CaN2 (100) surface (I4/mmm, no. 139), t_film = 3.5 Å; DFT (LDA) (remark: doubtful: it includes the strain energy of another functional's geometry); surface energy: 0.76 J/m2
SrFCl (P63/mmc), (11-20) surface, 8.2 Å film; DFT-PBEsol; surface energy: 0.53 J/m2
alpha-Ti (0001) surface, t_film = 13.7 Å; DFT-PBE (remark: doubtful: it includes the strain energy of another functional's geometry); surface energy: 2.00 J/m2; vs experiment: Ti (P63/mmc): mean surface energy 1.7 J/m²
PbSn (11-20) surface (R-3m, no. 166), t_film = 8.5 Å; DFT-PBEsol; surface energy: 0.42 J/m2
GeSi3TiZr (100) surface (C2, no. 5), t_film = 4.3 Å; DFT-PBEsol; surface energy: 1.63 J/m2
VWMoSi6 (Fmm2), (100) surface, 4.5 Å film; PET-MAD-S 1.6 (machine-learned potential); surface energy: 2.24 J/m2
PdNiGe2 (Pmc21), (010) surface, 18.0 Å film; BLYP (remark: doubtful: it includes the strain energy of another functional's geometry); surface energy: 0.82 J/m2
orthorhombic BCr (001) surface, t_film = 4.3 Å; DFT-PBEsol; surface energy: 4.26 J/m2
CsSbF6 (R-3), (11-20) surface, 7.6 Å film; DFT-PBE (remark: doubtful: it includes the strain energy of another functional's geometry); surface energy: 0.05 J/m2
V (110) surface (Im-3m, no. 229), t_film = 10.5 Å; EAM (force field); surface energy: 2.12 J/m2; vs experiment: V (bcc, Im-3m): mean surface energy 2.5 J/m²
In2GaP3 (P3m1), (11-20) surface, 8.1 Å film; optB88-vdW (remark: doubtful: it includes the strain energy of another functional's geometry); surface energy: 0.75 J/m2
HfO4V (100) surface (Cmmm, no. 65), t_film = 6.5 Å; DFT-PBEsol; surface energy: 0.55 J/m2
cubic Ag2O (111) surface, t_film = 11.1 Å; DFT (LDA) (remark: doubtful: it includes the strain energy of another functional's geometry); surface energy: 0.76 J/m2
Al3GaN3P (11-20) surface (P3m1, no. 156), t_film = 8.2 Å; MACE-MPA-0 (machine-learned potential); surface energy: 1.06 J/m2
CGe4Sn (11-20) surface (P3m1, no. 156), t_film = 7.7 Å; PET-OMat-S (machine-learned potential); surface energy: 0.29 J/m2
tetragonal AgGaS2 (110) surface, t_film = 8.2 Å; PET-OMat-S+D3(BJ) (machine-learned potential); surface energy: 0.58 J/m2
LiNiOS (P3m1), (11-20) surface, 4.5 Å film; DFT-PBEsol; surface energy: 0.90 J/m2
α-quartz GeO2 (0001) surface (P3221, no. 154), t_film = 7.6 Å; MACE-MPA-0+D3(BJ) (machine-learned potential); surface energy: 1.11 J/m2
SnO2 (I4/m), (100) surface, 5.3 Å film; rigid-ion Morse (force field); surface energy: 1.31 J/m2
As2In3Sb (100) surface (I-4m2, no. 119), t_film = 8.9 Å; PW91 (remark: doubtful: it includes the strain energy of another functional's geometry); surface energy: 0.40 J/m2
Mo2Nb (0001) surface (P-3m1, no. 164), t_film = 11.2 Å; DFT-PBE; surface energy: 3.08 J/m2
GePd2Si (100) surface (Pmn21, no. 31), t_film = 7.0 Å; DFT-PBEsol; surface energy: 1.43 J/m2
Cs2SiF6 (Fm-3m), (110) surface, 6.3 Å film; PET-OMAD-S (machine-learned potential); surface energy: 0.14 J/m2
CoFe2Rh (110) surface (P4/mmm, no. 123), t_film = 8.2 Å; PW91 (remark: doubtful: it includes the strain energy of another functional's geometry); surface energy: 2.26 J/m2